amorphous InGaZnO4 quenched at 270 K/ps, O atom (bonded to 1 In, 1 Ga and 2 Zn at 1.83 to 2.24 Å), defect-free, quenched sample 3 by HSE06 on r²SCAN geometries (remark: such values missed their lab check; a learned potential made the glass) → ¹⁷O quadrupolar coupling constant C_Q 2.91 MHz